When Pt substituting for N (Pt_{N}) in MoN in Pnma (rich limits from the elemental reference phases or the onset of spontaneous vacancy formation, neglecting secondary compound phases) is calculated with r2SCAN meta-GGA (remark: not checked against measurements; the perfect host can distort, which makes this less sure), the Pt impurity formation energy in the Mo-rich limit, referenced to bulk Pt is 5.12 eV and the Pt impurity formation energy in the N-rich limit, referenced to bulk Pt is 6.14 eV.
When gaseous Pt(OH)(hfac) (name: (hexafluoroacetylacetonato)(hydroxo)platinum) is calculated with ωB97M-V//ωB97X-D3(BJ) (remark: not checked against measurements), the IE_v is 9.27 eV, the adiabatic IP is 8.82 eV, the EA (vertical) is 1.93 eV and the adiabatic electron affinity is 2.60 eV.
When SiFCH3 on the Si-terminated (110) surface of Mo5Si3 is calculated with rev-vdW-DF2 (remark: this method missed its lab check), the formation energy referenced to gas-phase CH4, SiH4, HF and H2 is -1.90 eV.
We ran DFT (PBEsol) on the band of the symmetric C-H stretch of CH3 bonded to Al and Rh (one mode per cell) at the reacting site after the step AlMe3 → AlMe2* + Me* on adsorbate-free Rh(111) (simulation cell of 1.0 nm²) (remark: such values missed their lab check in r2SCAN+rVV10; the product may have lower forms) and found that its harmonic vibrational wavenumber ν̃ is 2845 cm⁻¹.
We ran PBE0-D3(BJ) on the gas-phase reaction Al(CH3CH(CH2)CH3)2(Me-amd) → Al(CH3NC(CH2)NCH3)(CH3CH(CH2)CH3) + CH3CH(CH3)CH3 (Me-amd: N,N'-dimethylacetamidinate) (remark: the same calculation in ωB97M-V missed its lab check on main-group barriers) and found that its activation entropy ΔS‡ at 298 K, 1 bar, one step is -37 J/(mol K).
We ran harmonic transition-state theory on r2SCAN+rVV10//rev-vdW-DF2 on the decomposition of Si3H8* to SiH3SiHSiH3* + H* over silicon-terminated NbSi2(10-12) with preadsorbed bromine (6.5 atoms/nm²) (A = 1.53 nm²) (remark: the same calculation in rev-vdW-DF2 missed its lab check on clean surfaces' barriers; the surface itself rearranges; the layer rearranges into a higher form than its reference, and a lower one may exist; the barrier may be far too high, as the top wasn't joined to the reactant; getting through the layer probably has a higher barrier; no saddle, as the path falls straight to the products) and found that its log10 of the reactive sticking coefficient at 300 °C, neglecting site blocking by the layer is -11.9.
We ran r2SCAN+rVV10 on antipolar orthorhombic (Pbca) HfO2 with Be on 3.12% of the cation sites and compensating vacancies on 1.56% of the O sites (clamped to the polar phase's (001) plane at 0% biaxial strain, in its own lowest orientation, one quasi-random Hf31BeO63 cell) and found that its mean net Bader charge of Be is 1.76 e, its mean net Bader charge of Hf is 2.73 e and its mean net Bader charge of O is -1.37 e.
When Al on Si's site next to P on Si's site in ZrSiO4 in I41/amd (charge +1, spin 1/2, about Cs symmetry, nucleus: Zr with 8 O at 2.12 to 2.34 Å, 2.34 Å from the atom with the most spin) is calculated with HSE06 hybrid DFT, the e²qQ/h (⁹¹Zr) is -20.8 MHz, the quadrupolar asymmetry parameter ηQ is 0.50, the ∫(ρ↑ − ρ↓) dV over the atom's Voronoi cell is -0.011 electrons, the net s-electron spin within the atom's projector augmented-wave sphere is -0.001 electrons, the l = 1 component of the spin population in the atom's PAW sphere is -0.001 electrons and the atomic d spin population ρd (PAW sphere) is -0.007 electrons.
When a H–Al defect pair (H_{i}–Al_{Ti}) in rutile (TiO2) (charge -1, spin 1/2, about C1 symmetry, nucleus: Al with 6 O at 1.87 to 1.97 Å, part of the defect, 3.49 Å from the atom with the most spin) is calculated with HSE06 hybrid DFT (remark: the sign means little, as η is near 1), the aluminum-27 nuclear quadrupole coupling eQV_zz/h is 3.40 MHz and the quadrupolar asymmetry parameter ηQ is 0.94.
We ran LAK on r2SCAN geometries on an O atom (bonded to 2 In, 1 Ga and 1 Zn; 2.70 Å from the defect) at an O vacancy with one H 3.4 Å away (charge -1; as H on metal; the missing O was bonded to 2 Ga and 2 Zn; the metals nearest to the vacant site are Zn at 1.3 Å, Zn at 1.6 Å, Ga at 2.3 Å, In at 2.8 Å and Ga at 3.2 Å) in melt-quenched amorphous InGaZnO4 (quench rate 3 K/ps) (remark: such values missed their lab check; a learned potential made the glass; it may ionize in a larger cell; metals trap two of the electrons, and in HSE06 such forms are almost never as stable as charge +1) and found that its ¹⁷O NMR quadrupolar coupling parameter C_Q is 3.51 MHz.
We ran TASK on r2SCAN geometries on F-doped Zn2SnO4 (P4122) with 1.56% of the O sites substituted (7.7×10²⁰ cm⁻³) (ordered neutral dopant array, site next to 3 zinc and 1 tin atoms, undoped r2SCAN cell, site symmetry 1, no spin-orbit coupling) (remark: the same calculation in HSE06 missed its lab check; another form is close in energy, and other methods may prefer it) and found that its calculated electron-induced band gap change in the pristine host (jellium model, equal carrier density) is -0.028 eV, its blue shift of the absorption edge of the undoped host at the same electron concentration in jellium is 0.858 eV, its electron effective mass from the plasma frequency (undoped host in jellium, same n) is 0.414 m_e and its unscreened plasma energy ħω_p of the undoped host at the same electron density in jellium is 1.60 eV.
We ran ωB97M-V//ωB97X-D3(BJ) on the bimolecular gas-phase exchange PtH3F3 + BH3 → PtH4F2 + BH2F (remark: not checked against measurements; a species has a lower, rearranged form; strong spin-orbit coupling is left out; a species is a high-lying triplet, not what would really form) and found that its heat of reaction ΔH at 298 K is -251.0 kJ/mol, its reaction Gibbs energy ΔrG at 100 °C and 1 bar is -257.8 kJ/mol, its reaction Gibbs energy ΔrG at 200 °C and 1 bar is -259.5 kJ/mol, its reaction Gibbs energy ΔrG at 300 °C and 1 bar is -261.2 kJ/mol and its reaction Gibbs energy ΔrG at 400 °C and 1 bar is -262.9 kJ/mol.
When subsurface interstitial S under the Si-terminated tetragonal WSi2(112) surface (1.2 S atoms/nm², most stable site 2.15 to 4.3 Å deep) is calculated with rev-vdW-DF2 (remark: metastable, as a structure with a displaced host atom lies over 1 eV lower), the maximum relaxation distance of any host atom is 1.09 Å and the elastic energy of the host crystal is 4.76 eV.
When the Langmuir–Hinshelwood step MoI4* + Si* → MoI3* + SiI* on Si-precovered (16.9 Si per nm²), Si-terminated tetragonal MoSi2(112) (A = 1.24 nm²) is calculated with RPBE//rev-vdW-DF2 (remark: the surface itself rearranges; the layer rearranges into a lower form than its reference; the layer has a lower arrangement that the search missed; the barrier may be too high, as the path starts above the reactants' lowest state), the barrier height from the separately adsorbed reactants is 1.04 eV.
When a Ga atom (bonded to 5 O at 1.80 to 2.10 Å) in a-In-Ga-O (cation ratio In:Ga = 1:1) (quenched sample no. 5, free of defects) is calculated with LAK on r2SCAN geometries (remark: such values missed their lab check; a learned potential made the glass), the ⁷¹Ga QCC (C_Q) is -11.5 MHz.
We ran PBEsol on r2SCAN geometries on an added gallium atom in amorphous SiO2 with OH/Si = 1/6 (charge state +3, EF at midgap, averaged over the lowest-energy site of each cell) (remark: not checked against measurements; the glass is a bond-switching model) and found that its solution energy referenced to bulk Ga is 5.62 eV and its insertion energy relative to an isolated Ga atom is 2.55 eV.
When a freestanding (100)-oriented antipolar Pbca Hf0.5Zr0.5O2 thin film with a thickness of 6 cation layers (Miller indices referred to a 10.0 × 5.2 × 5.1 Å cell, alternating Hf and Zr planes, 1 O each replaced by 2 Cl per surface per 27 Å² cell) is calculated with HSE06 on r2SCAN+rVV10 geometries (remark: not checked against measurements), the γ_surf (mean of both faces, relative to the crystal and free HCl and H2O at 0 K) is 1.0 J/m², the energy measured from bulk monoclinic (P21/c) and reservoirs of free HCl and H2O at 0 K is 342.8 meV per cation, the E(parent bulk) − E(monoclinic P21/c bulk) is 55.4 meV per cation and the absolute value of the vacuum-level discontinuity across the film is 0.00 eV.
We ran r2SCAN+rVV10 on the band of the rock of CH3 bonded to N (the 3rd highest in wavenumber of 3 such; one mode per cell) at the reacting site after the step SiMe3* → SiMe2* + Me* (earlier: SiMe3(NMe2) dissociates at its bond to NMe2) on adsorbate-free Ir(111) (simulation cell of 1.0 nm²) (remark: not checked against measurements; the product may have lower forms) and found that its per-cell infrared absorption intensity for light polarized normal to the surface is 0.0 km/mol.
When Cl on O's site in amorphous In-Ga-Zn oxide (In:Ga:Zn = 4:2:3) (at an O site originally bonded to In at 2.05 Å, In at 2.10 Å, In at 2.11 Å) is calculated with HSE06 hybrid DFT (remark: a learned potential made the glass; not checked against measurements; one site in one model; includes a lasting rearrangement of the glass), the Fermi level, counted upwards from the conduction band minimum, at which the ion takes two electrons and parts into a neutral O vacancy and a distant ion (charge +1) is 0.62 eV.
When AlH(CH3) adsorbed on the mixed aluminum/iridium-terminated (110) face of IrAl already covered with 2.9 CH2CHCH2 species per square nanometer (A = 1.02 nm²) is calculated with optB88-vdW//rev-vdW-DF2 (remark: the same calculation in rev-vdW-DF2 missed its lab check on clean surfaces; a bond is so stretched that an adsorbate may be little more than its pieces), the energy of formation from Al(s) and CH4(g) is -1.64 eV and the ΔE_ads relative to the clean surface (positive = weaker adsorption) is 0.21 eV.
We ran r2SCAN with half a core hole on an O atom (neighbours Ga at 1.80 Å (which has 4 O), Ga at 1.94 Å (4 O), Zn at 1.97 Å (5 O)) in a-In–Ga–Zn–O with cation ratio In:Ga:Zn = 1:4:1 (pristine, quenched model 2, 1 eV broadening, energies calibrated against the measured ZnO peak) (remark: not checked against measurements; a learned potential made the glass) and found that its absolute height of the 1st of 3 peaks in the oxygen K-edge absorption spectrum is 0.99 Mb, its absolute height of the 2nd of 3 peaks in the oxygen K-edge absorption spectrum is 0.84 Mb and its O K-edge XANES peak cross-section (peak 3 of 3) is 1.13 Mb.
When Cd migration by the vacancy mechanism in PtAl2 in Fm-3m (on Al's site, paired with a vacancy of Al) is calculated with r2SCAN meta-GGA (remark: not checked against measurements), the solute–vacancy binding energy (positive = attractive) is 0.17 eV.
We ran LAK on r2SCAN geometries on a Ga atom (bonded to 4 O; 2.73 Å from the defect) at interstitial H (charge -1; as H on metal; nearest metals In at 1.9 Å, In at 2.0 Å, Ga at 2.7 Å, In at 3.1 Å and Zn at 3.2 Å) in a-In–Ga–Zn–O with cation ratio In:Ga:Zn = 2:3:1 (remark: such values missed their lab check; a learned potential made the glass; usually not the lowest form at this charge; includes a lasting rearrangement of the glass) and found that its ⁷¹Ga QCC (C_Q) is 15.4 MHz.
When a gain peak (mostly the wag of CH2 bonded to C and N) in the infrared difference spectrum (after less before, reacting groups only, field normal to the surface, 20 cm-1 line width) of the step O-H* + Hf(NEt2)4 → O-Hf(NEt2)3* + HNEt2 on SiO2(101) (α-cristobalite, 4.9 single silanols/nm²) (simulation cell of 1.6 nm²) is calculated with r2SCAN+rVV10 (remark: not checked against measurements; the product may have lower forms), the IR intensity gain per cell, expressed as a single line of equal peak height is 25 km/mol.
When an O atom (bonded to 3 In; 3.37 Å from the defect) at an O vacancy (charge 0; the missing O was bonded to 4 In; nearest metals In at 1.9 Å, In at 2.2 Å, In at 2.3 Å, In at 2.7 Å and In at 3.9 Å) in a-In–Ga–Zn–O with cation ratio In:Ga:Zn = 4:1:1 is calculated with LAK on r2SCAN geometries (remark: such values missed their lab check; a learned potential made the glass), the ¹⁷O NMR quadrupolar coupling parameter C_Q is 4.00 MHz.
When the reactant complex of the gas-phase reaction MoO2(acac)2 + cyclo[NHSiH2NHSiH2] → MoO(cyclo[NSiH2NHSiH2])(acac)2(OH) (singlet; second reactant: a molecular model of a silazane ring of two Si; surface modeled: silicon nitride; acac: acetylacetonate) is calculated with ωB97X-D3(BJ), the sum of Hirshfeld atomic charges Σq over the fragment from reactant 1 is 0.10 e.
We ran LAK on r2SCAN geometries on an O atom (bonded to 1 Ga and 3 Zn; 2.87 Å from the defect) at an O vacancy holding one H (charge +1; as H on metal; the missing O was bonded to 1 Ga and 2 Zn; nearest metals Ga at 1.7 Å, Zn at 2.0 Å, Zn at 2.1 Å, Ga at 3.0 Å and Zn at 3.4 Å) in a-Ga-Zn-O (cation ratio Ga:Zn = 1:2) (remark: such values missed their lab check; a learned potential made the glass) and found that its ¹⁷O NMR quadrupolar coupling parameter C_Q is -2.50 MHz.
We ran HSE06 hybrid DFT on a H–Sc defect pair (H_{i}–Sc_{Hf}) in o-HfO2 in Pca21 (charge -1, spin 1/2, about C1 symmetry, nucleus: H with 1 O at 1.03 Å, 2 Hf at 2.32 to 2.57 Å and 1 Sc at 2.39 Å, part of the defect and with the most spin) (remark: this charge is never the stable one; the electron may be partly the host's own) and found that its smallest-magnitude principal value of the ¹H hyperfine tensor is -1.34 MHz, its median-magnitude eigenvalue of A(¹H) is -6.83 MHz and its largest-magnitude principal value of the ¹H hyperfine tensor is 59.9 MHz.
We ran TASK on r2SCAN geometries on W-doped InGaZnO4 (R3m, 6.25% of Zn sites, 7.7×10²⁰ cm⁻³) (Ga and Zn on distinct layers, neutral supercell dopants, host r2SCAN lattice constants, 3m site symmetry, SOC neglected) (remark: not checked against measurements) and found that its fraction of the conduction band edge state on tungsten is 0.5 % and its minority-spin CBM minus majority-spin CBM is 0.040 eV.
We ran r2SCAN+rVV10 on SiH2(NEt2)2 adsorbed on bare Pd(111) (coverage 0.61 per nm², reacted: split into SiC8H21N2 (on Pd) and H (on Pd), 1 Si-H bond opened) (remark: this method missed its lab check; other products may be lower) and found that its energy of reactive adsorption from the gas phase, negative for exothermic adsorption is -3.94 eV.
We ran r2SCAN meta-GGA on an In atom (neighbours O at 2.12, 2.13, 2.13, 2.17 and 2.18 Å; nearest metal Zn at 2.99 Å; 2.37 Å from the defect) at an O vacancy (charge +2; the missing O was bonded to 2 In and 1 Ga; nearest metals Ga at 2.1 Å, In at 2.4 Å, In at 2.4 Å, In at 3.5 Å and Ga at 3.7 Å) in a-In–Ga–Zn–O with cation ratio In:Ga:Zn = 3:2:1 (remark: not checked against measurements; a learned potential made the glass; without the cell's charged background, about 0.2 eV higher per unit of positive charge; with the core hole its sign may differ) and found that its initial-state contribution to the In 1s binding energy shift from the average over In atoms in the defect-free film is 0.18 eV and its initial-state ΔBE(In 1s) vs. the same atom without the defect is 0.67 eV.
When a H–Si defect pair (H_{i}–Si_{C}) in 4H-SiC in P63mc (cubic-like C lattice site (k), N↑ − N↓ = 0 at charge +1 and 1 at charge 0 (moments in μB), local-minimum but not lowest-energy structure at charge 0) is calculated with HSE06 hybrid DFT (remark: one charge is never the lowest (negative U)), the mass-weighted structural difference ΔQ = (Σ mi ΔR_i²)^½ between charge states +1 and 0 is 0.95 amu^½ Å and the peak atomic displacement for the +1/0 charge-state pair is 0.34 Å.